Computed values

Within PET-MAD-S 1.6 (machine-learned potential), LaAl2C2 in P-3m1 is found to have a G_VRH of 107.4 GPa, a Young's modulus (Voigt–Reuss–Hill average) of 250.6 GPa, a second-order elastic constant C11 of 262.8 GPa, a second-order elastic constant C12 of 49.13 GPa, a second-order elastic constant C13 of 64.19 GPa and a second-order elastic constant C33 of 247.3 GPa.

Within PET-OMat-S (machine-learned potential), rhombohedral Ga3AlSb3P in R3m, #160 is found to have a G_VRH of 30.81 GPa, a Young's modulus (Voigt–Reuss–Hill average) of 76.82 GPa, a maximum zone-centre vibrational frequency of the computational cell of 355.9 1/cm, a mixing energy relative to Ga4Sb3P and Al4Sb3P in the P-43m structure of 0.860 meV atom⁻¹, a Poisson's ratio (Voigt–Reuss–Hill average) of 0.247 and an empirically predicted hardness H_V of 4.652 GPa.

Within SevenNet-0 (machine-learned potential), Y2NiP in Amm2 is found to have a G_VRH of 26.20 GPa, a Young's modulus (Voigt–Reuss–Hill average) of 71.06 GPa, a Poisson's ratio (Voigt–Reuss–Hill average) of 0.356, a longitudinal acoustic velocity (polycrystalline average) of 4.636 km/s, a transverse sound velocity v_t of the polycrystalline aggregate of 2.192 km/s and a Debye temperature derived from elastic moduli of 268.9 K.

tetragonal AlPt2Ti3 in P4/mmm, #123 was studied in PET-OMat-S (machine-learned potential), where its G_VRH equals 76.21 GPa, its Young's modulus (Voigt–Reuss–Hill average) equals 195.9 GPa, its second-order elastic constant C11 equals 255.9 GPa, its second-order elastic constant C12 equals 93.70 GPa, its second-order elastic constant C13 equals 112.2 GPa and its second-order elastic constant C33 equals 223.0 GPa.

Within PET-OMAD-S (machine-learned potential), cubic W2TaTi in F-43m, #216 is found to have a G_VRH of 46.95 GPa, a Young's modulus (Voigt–Reuss–Hill average) of 131.0 GPa, a second-order elastic constant C11 of 266.1 GPa, a second-order elastic constant C12 of 180.2 GPa, a second-order elastic constant C44 of 49.80 GPa and a Poisson's ratio (Voigt–Reuss–Hill average) of 0.395.

trigonal ZnCdMg2Te4 in P3m1, #156 was studied in PET-OMat-S (machine-learned potential), where its G_VRH equals 13.90 GPa, its Young's modulus (Voigt–Reuss–Hill average) equals 36.92 GPa, its second-order elastic constant C11 equals 55.32 GPa, its second-order elastic constant C12 equals 29.17 GPa, its second-order elastic constant C13 equals 21.66 GPa and its second-order elastic constant C33 equals 66.61 GPa.

Within GGA-PBEsol, hexagonal LuRbO2 in P6_3/mmc, #194 is found to have a G_VRH of 54.16 GPa, a Young's modulus (Voigt–Reuss–Hill average) of 135.9 GPa, a second-order elastic constant C11 of 202.5 GPa, a second-order elastic constant C12 of 56.25 GPa and a second-order elastic constant C13 of 36.42 GPa.

Within PET-OMAD-S (machine-learned potential), rhombohedral SnSi7 in R3, #146 is found to have a G_VRH of 43.31 GPa, a Young's modulus (Voigt–Reuss–Hill average) of 107.8 GPa, a second-order elastic constant C11 of 120.5 GPa, a second-order elastic constant C12 of 34.20 GPa, a second-order elastic constant C13 of 49.25 GPa and a second-order elastic constant C33 of 129.3 GPa.

trigonal IrAgK2H6 in P-3m1, #164 was studied in GGA-PBEsol, where its G_VRH equals 11.61 GPa, its Young's modulus (Voigt–Reuss–Hill average) equals 30.03 GPa, its second-order elastic constant C11 equals 36.44 GPa, its second-order elastic constant C12 equals 12.08 GPa and its second-order elastic constant C13 equals 0.56 GPa.

Within GFN1-xTB (tight binding), rhombohedral CdPb3Se2Te2 in R-3m, #166 is found to have a G_VRH of 22.93 GPa, a Young's modulus (Voigt–Reuss–Hill average) of 62.14 GPa, a second-order elastic constant C11 of 97.14 GPa, a second-order elastic constant C12 of 51.97 GPa, a second-order elastic constant C13 of 62.24 GPa and a second-order elastic constant C33 of 96.45 GPa.

Within MACE-MPA-0+D3(BJ) (machine-learned potential), monoclinic ScAs3Se4Te2 in Cm, #8 is found to have a G_VRH of 14.28 GPa, a Young's modulus (Voigt–Reuss–Hill average) of 35.13 GPa and a Poisson's ratio (Voigt–Reuss–Hill average) of 0.230.

Nd2Ir3Pt in R-3m was studied in MACE-MPA-0 (machine-learned potential), where its G_VRH equals 54.55 GPa, its Young's modulus (Voigt–Reuss–Hill average) equals 147.6 GPa, its maximum zone-centre vibrational frequency of the computational cell equals 189.8 1/cm, its mixing energy relative to NdPt2 and NdIr2 in the Fd-3m structure equals 18.01 meV atom⁻¹, its Poisson's ratio (Voigt–Reuss–Hill average) equals 0.353 and its longitudinal acoustic velocity (polycrystalline average) equals 3.969 km/s.